Simulation summary

HSE gives a silicon dangling bond (three carbon neighbors) with added fluorine near the interface between SiO2 and the polar faces of 4H-SiC (at a depth of 0.8 Å in 4H-SiC, measured from interface 1 between its Si face (0001) and SiO2) (remark: one site in one model; shallow levels aren't counted; a lower structure may be missing) a most stable charge state from the VBM to the CBM of 4H-SiC of 0.00 e.